Task: estimate the DFT (r2SCAN) result for the ordered Ga0.2Al0.8Sb(100) surface [No. 119] (film 4.4 angstroms in thickness).
Answer: electron affinity χ 3.7 eV

Q: What does DFT (LDA) give for the In5N2PAs2(11-20) surface [No. 160] (film 7.9 angstroms in thickness)?
A: The electron affinity χ is 4.7 eV.

Q: What does hybrid DFT (HSE06) give for the (010) surface of Ti2NbVO8 [Imm2] (9.8 Å film) (remark: doubtful)?
A: The electron affinity χ is 5.5 eV.

Q: What does HISS give for the Ag2InBS4(100) surface [No. 82] (film 11.1 angstroms in thickness)?
A: The electron affinity χ is 3.3 eV.

Task: estimate the vdW-DF3-opt2 result for the ordered Si1.5Ge0.5C(100) surface [No. 31] (film 9.3 angstroms in thickness).
Answer: electron affinity χ 4.9 eV

Q: What does r2SCAN+D3(BJ)-ATM give for the BaAgBi(100) surface [No. 129] (film 10.0 angstroms in thickness)?
A: The electron affinity χ is 2.8 eV.

Q: What does r2SCAN+D3(BJ) give for the ordered Cd0.2Hg0.6Zn0.2Te(11-20) surface [No. 160] (film 6.8 angstroms in thickness)?
A: The electron affinity χ is 3.9 eV.

Task: estimate the TM result for the (11-20) surface of RbBiF6 [R-3] (11.7 Å film).
Answer: electron affinity χ 6.3 eV

Q: What does TASK give for the Na2HgSe2(100) surface [No. 139] (film 10.6 angstroms in thickness)?
A: The electron affinity χ is 2.6 eV.

Q: What does vdW-DF-C09 give for the (11-20) surface of MgLa2HfO6 [R-3] (8.6 Å film)?
A: The electron affinity χ is 1.9 eV.

Q: What does LDA+U give for an isolated sheet of MnAs2F12 [No. 2] (2-layer-thick film)?
A: The electron affinity χ is 6.4 eV.

Task: estimate the hybrid DFT (HSE06) result for the Tl2ZnF4(001) surface [No. 139] (film 13.8 angstroms in thickness).
Answer: electron affinity χ 1.7 eV

Task: estimate the DFT (LDA) result for the InGa2BAs4(010) surface [No. 8] (film 5.9 angstroms in thickness).
Answer: electron affinity χ 5.1 eV

Q: What does DFT (r2SCAN) give for the CsAlSe2(001) surface [No. 15] (film 5.5 angstroms in thickness)?
A: The electron affinity χ is 1.9 eV.

Task: estimate the DFT (LDA) result for the ordered Cd0.25Hg0.75Te(11-20) surface [No. 160] (film 9.2 angstroms in thickness) (remark: doubtful: the cells may differ in a second way, such as a distortion that only some of them made, so their differences needn't come from the stated change).
Answer: electron affinity χ 4.2 eV

Q: What does DFT (LDA) give for the (001) surface of IrBiSe [P213] (12.6 Å film)?
A: The electron affinity χ is 4.7 eV.

Task: estimate the HSEsol result for an isolated sheet of Hf3S2SeTe3 [No. 146] (2-layer-thick film).
Answer: electron affinity χ 4.7 eV

Task: estimate the DFT (LDA) result for an isolated sheet of Pt2PdSe6 [No. 162] (layer number N = 1).
Answer: electron affinity χ 4.6 eV

Q: What does DFT (r2SCAN) give for the ordered Sc0.25In0.5Ga0.25N(010) surface [No. 12] (film 6.4 angstroms in thickness)?
A: The electron affinity χ is 4.2 eV.

Task: estimate the hybrid DFT (HSE06) result for the InSbTe2(11-20) surface [No. 160] (film 4.3 angstroms in thickness).
Answer: electron affinity χ 3.5 eV

Q: What does HSE06@PBE give for the (010) surface of In2AlSb3 [Imm2] (20.3 Å film)?
A: The electron affinity χ is 3.7 eV.

Task: estimate the DFT-PBEsol result for the Na2LiCoH6(11-20) surface [No. 164] (film 5.0 angstroms in thickness).
Answer: electron affinity χ 2.1 eV

Task: estimate the DFT (r2SCAN) result for the (001) surface of scandium orthotantalate (ScTaO4) [No. 4] (film 5.1 angstroms in thickness).
Answer: electron affinity χ 1.1 eV

Q: What does hybrid DFT (HSE06) give for the MgAg2GeTe4(100) surface [No. 121] (film 15.8 angstroms in thickness)?
A: The electron affinity χ is 5.3 eV.